* C6H10S2 (space group P21/c), -1.5% biaxial strain in the (001) plane: HSE06+D3 lattice constant a 5.176 Å, lattice constant b 13.63 Å, lattice constant c 11.60 Å, density 1.270 g/cm³, mean distance to the nearest neighbour 1.169 Å, shortest distance from C to its first shell of neighbours 1.082 Å
* Hf₄Ag₃PdCu₄ intermetallic (space group Fmm2, No. 42): r²SCAN lattice constant a 6.766 Å, lattice constant b 6.796 Å, lattice constant c 17.18 Å, density 11.76 g/cm³, mean distance to the nearest neighbour 2.749 Å
* PuRu2Si2 (space group Fmmm): PBEsol (remark: not the ground state) lattice constant a 5.786 Å, lattice constant b 5.808 Å, lattice constant c 9.641 Å, density 10.30 g/cm³, mean distance to the nearest neighbour 2.520 Å, shortest distance from Pu to its first shell of neighbours 3.145 Å
* Bi2S2Te (space group R3m): rev-vdW-DF2 lattice constant a 4.154 Å, lattice constant c 28.72 Å, density 7.079 g/cm³, mean distance to the nearest neighbour 2.917 Å
* Mg3Sn2S2Te3 (space group R3m): r²SCAN lattice constant a 4.125 Å, lattice constant c 51.68 Å, density 4.954 g/cm³, mean distance to the nearest neighbour 2.861 Å
* MnCo₂Ni₄Pt intermetallic (space group Fmm2, No. 42): r²SCAN lattice constant a 5.077 Å, lattice constant b 8.288 Å, lattice constant c 8.885 Å, density 10.71 g/cm³, mean distance to the nearest neighbour 2.511 Å
* Cr₈Ru intermetallic (space group I4/mmm, No. 139), +3% biaxial strain in the (001) plane: r²SCAN lattice constant a 8.806 Å, lattice constant c 2.793 Å, density 7.929 g/cm³, mean distance to the nearest neighbour 2.439 Å, shortest distance from Ru to its first shell of neighbours 2.572 Å, longest distance from Ru to its first shell of neighbours 2.954 Å
* Pb₄SnSe₄Te (space group R3m, No. 160): PBEsol lattice constant a 4.341 Å, lattice constant c 53.14 Å, density 7.992 g/cm³, mean distance to the nearest neighbour 3.039 Å